Calculated properties

crystal	system	method	remark	result
hydrogen-terminated silicon (111) with one Si-H bond per top-layer atom	etch step (*Si)3Si• + CH3Cl(g) → (*Si)3SiCl + CH3(g) (the dangling bond taking Cl from CH3Cl), 1.15 nm² slab model	HSE06-D3(BJ)//r²SCAN+rVV10 with a CCSD(T) cluster correction	this method missed its lab check on barriers; semilocal DFT tends to lower or remove radicals' barriers	barrier height ΔE‡ above the adsorbed pre-reaction complex 0.55 eV; energy of the transition state with respect to the infinitely separated reactants 0.33 eV; transition-state energy relative to the adsorbed products 0.96 eV; effective barrier (largest energy rise from an earlier to a later state along the pathway, including desorption) 0.55 eV
Si(001)-(2×1) with H on the surrounding sites and one subsurface Sb atom right under the reaction site	reaction SiHCl3(g) → SiHCl2* + Cl* (dissociative adsorption) at the two atoms of one dimer (bare Si and bare Si), lateral cell area of 2.36 nm²	rev-vdW-DF2//r²SCAN+rVV10	r2SCAN+rVV10 missed its lab check on barriers; a lower path may exist	ΔE‡ (from the adsorbed state) 0.31 eV; E_TS − E(separated reactants) -0.08 eV; reverse activation energy 1.40 eV; overall activation energy, largest rise from any state to a later one 0.31 eV
amorphous HfO2 film surface with an areal OH density of 6.7/nm²	reaction O-H* + SiPh(OMe)3 → O-SiPh(OMe)2* + MeOH (SiPh(OMe)3 = trimethoxy(phenyl)silane), slab cell with a surface area of 1.19 nm²	r²SCAN+rVV10	this method missed its lab check on barriers; includes a surface proton's move; one patch of a glass that a learned potential made; the saddle covers only part of the step	barrier height measured from the adsorbed state 0.76 eV
OH-covered a-SiO2 with 4.1 OH nm⁻²	reaction O-H* + SiMe3(NEt2) → O-SiMe2(NEt2)* + CH4 (first ligand exchange), lateral cell area of 1.45 nm²	ωB97M-V//r²SCAN+rVV10	r2SCAN+rVV10 missed its lab check on barriers; one patch of a glass that a learned potential made	ΔE‡ (from the adsorbed state) 1.64 eV; E_TS − E(separated reactants) 0.59 eV; barrier for the back reaction of the adsorbed products 2.59 eV; overall reaction barrier, maximum energy rise from any state to a subsequent state, including product desorption 1.64 eV
clean (100) surface of TiN	reaction Mo(NtBu)2(NMe2)2 → C12H29MoN4* + H* (by C-H scission, with the H going to the surface's N; Mo(NtBu)2(NMe2)2 = bis(tert-butylimido)bis(dimethylamido)molybdenum), slab cell with a surface area of 1.78 nm²	optB88-vdW//r²SCAN+rVV10	r2SCAN+rVV10 missed its lab check on barriers; other bonds change too	barrier height measured from the adsorbed state 1.93 eV; energy of the transition state with respect to the separated reactants -2.01 eV
otherwise H-covered Si(001) with a (2×1) reconstruction	reaction Si3H8(g) → Si2H5* + SiH3* (dissociative adsorption; Si2H5 goes to the Si atom and SiH3 to the Ge atom) at neighbouring atoms of two dimers in one row (bare Si and bare Ge), lateral cell area of 2.36 nm²	RPBE//r²SCAN+rVV10	r2SCAN+rVV10 missed its lab check on barriers; a lower path may exist	ΔE‡ (from the adsorbed state) 0.41 eV; E_TS − E(separated reactants) 0.47 eV; reverse activation energy 2.04 eV; overall activation energy, largest rise from any state to a later one 0.47 eV
β-Si3N4(0001) surface with 6.0 NH2/nm² and 6.0 NH/nm²	reaction N-SiH2Cl* + NH2 → N-SiHCl* + NH3 (hydrogen abstraction by a radical; following N-H* + SiH2Cl2 → N-SiH2Cl* + HCl; the grafted Si is bonded to one NH of the surface), lateral cell size 1.50 nm²	HSE06-D3(BJ)//r²SCAN+rVV10 with a ωB97M-V cluster correction	not checked against measurements	intrinsic activation energy (adsorbed state to transition state) 0.23 eV; barrier height measured from the separated reactants 0.02 eV; transition-state energy relative to the adsorbed products 1.01 eV; effective barrier with desorption included (largest climb from any state to a later one along the reaction path) 0.23 eV
clean Si(001)-2×1 having a lone phosphorus atom in the subsurface position just under the site	reaction SiH3CH3(g) → SiH2CH3* + H* (dissociative adsorption) at the two atoms of one dimer (bare Si and bare Si), lateral cell area of 2.36 nm²	r²SCAN+rVV10	this method missed its lab check on barriers	ΔE‡ (from the adsorbed state) 0.26 eV; E_TS − E(separated reactants) -0.28 eV; reverse activation energy 2.12 eV; overall activation energy, largest rise from any state to a later one 0.26 eV
amorphous MoO3 with 4.1 OH per nm² (a model of molybdenum's native oxide)	reaction O-H* + RuO4 → O-RuO3(OH)*, 1.46 nm² cell	HSE06-D3(BJ)//r²SCAN+rVV10	r2SCAN+rVV10 missed its lab check on barriers; from a constrained structure, not a true saddle; one patch of a glass that a learned potential made	barrier height measured from the adsorbed state 1.06 eV; energy of the transition state with respect to the separated reactants 0.64 eV
otherwise H-terminated 4H-SiC(0001) with bilayer steps	reaction SiH2Cl* + H* → SiH2* + HCl(g) (elimination from an adsorbed fragment; the group's Cl leaves with the other site's H) at an atom of a step's edge and the lower terrace's nearest (C-SiH2Cl and Si-H), lateral cell area of 2.62 nm²	HSE06-D3(BJ)//r²SCAN+rVV10	not checked against measurements; the reference surface relaxed to a lower form	E_act 2.44 eV; barrier for the back reaction of the adsorbed products 1.10 eV
hydroxylated monoclinic ZrO2(-111), with 4.5 bridging OH per nm², carrying the product of O-H* + Ru(tmm)(CO)3 → O-Ru(CO)3(tmm·H)*	reaction Ru(CO)3(tmm·H)* + H2 → Ru(CO)2(tmm·H)(H2)* + CO, slab cell with a surface area of 1.33 nm²	r²SCAN+rVV10	not checked against measurements; a lower path may exist; the ligand could probably leave far faster unaided	barrier height measured from the adsorbed state 0.99 eV; energy of the transition state with respect to the separated reactants 0.83 eV
OH- and H-covered (10-10) face of GaN (one OH on each topmost gallium, one H on each topmost nitrogen)	etch step *Ga + *OH + HI(g) → *Ga-I + H2O(g) (HI turning OH into H2O), 0.99 nm² slab model	rev-vdW-DF2//r²SCAN+rVV10	not checked against measurements; a higher saddle may lie on the way; no saddle was found	E_a from the start of the path 0.30 eV; effective barrier (largest energy rise from an earlier to a later state along the pathway, including desorption) 0.30 eV
hydroxylated wurtzite ZnO(0001) with 5.6 bridging OH/nm²	reaction O-H* + Hf(NMe2)4 → O-Hf(NMe2)3* + HNMe2 (first ligand exchange), lateral cell area of 1.08 nm²	HSE06-D3(BJ)//r²SCAN+rVV10	r2SCAN+rVV10 missed its lab check on barriers; the polar slab has an unscreened field	ΔE‡ (from the adsorbed state) 0.20 eV; E_TS − E(separated reactants) -2.81 eV; barrier for the back reaction of the adsorbed products 0.68 eV; overall reaction barrier, maximum energy rise from any state to a subsequent state, including product desorption 0.37 eV
otherwise clean Ge(001)-(2×1) surface	reaction In(CH3)2* → InCH3* + CH3* (decomposition of an adsorbed fragment; the group's CH3 moves to a surface Ge atom that is bonded to its site, and its In atom bonds to a surface Ge atom that is two bonds from its site) at neighbouring atoms of two dimers in one row (Ge-In(CH3)2 and Ge-CH3), lateral cell area of 2.56 nm²	RPBE//r²SCAN+rVV10	r2SCAN+rVV10 missed its lab check on barriers; a lower path may exist; the surface rearranged as it relaxed	E_act 0.76 eV; reverse activation energy 1.50 eV
clean AlN(000-1)-2×2 with Al adatoms	reaction H2(g) → H* + H* (dissociative adsorption; H goes to the Al adatom and H to the N rest atom) at an adatom and the nearest rest atom (bare Al and bare N), 1.00 nm² cell	r²SCAN+rVV10	this method missed its lab check on barriers	ΔE‡ (from the adsorbed state) 0.39 eV; E_TS − E(separated reactants) 0.19 eV; reverse activation energy 2.76 eV
Rh(111) with a terrace O coverage of 1.0 nm⁻²	etch step *Rh + *O → RhO(g) (the Rh is an adatom, and takes O from the terrace), A = 0.99 nm² per surface cell	r²SCAN+rVV10	not checked against measurements; its electronic state is in doubt; r2SCAN+rVV10's magnetism here may be an artefact	E_act 0.34 eV; E_TS − E_products(ads) 0.15 eV
a-Al3O3N	reaction Al-O + H2O → Al-OH + H-O of one molecule with one Al-O bond, for the bond with the lowest-energy transition state found	r²SCAN+rVV10	barely checked against measurements; a learned potential made the glass; probably about 0.2 eV too low, to judge by coupled cluster on molecules; the search is unsure in glasses with a metal; the molecule may have easier ways to react; a higher saddle may lie on the way; includes the molecule's move from another atom, where it may react more easily	barrier height from the molecule's lowest-energy configuration adjacent to the bond 0.19 eV
bare Ru(0001)	reaction NiCp2 → C10H9Ni* + H* (by C-H scission; NiCp2 = bis(cyclopentadienyl)nickel), 1.01 nm² cell	rev-vdW-DF2//r²SCAN+rVV10	r2SCAN+rVV10 missed its lab check on barriers; crowded by its periodic images; the adsorbed molecule has a nearly broken bond	barrier height measured from the adsorbed state 0.22 eV
amorphous Al2O3 with 7.2 F per nm²	reaction F* + MoOCl4 → Cl* + MoOFCl3, 1.11 nm² cell	rev-vdW-DF2//r²SCAN+rVV10	r2SCAN+rVV10 missed its lab check on barriers; a lower path may exist; includes a rearrangement of the surface; one patch of a glass that a learned potential made; the slab has a lower form	barrier height measured from the adsorbed state 1.07 eV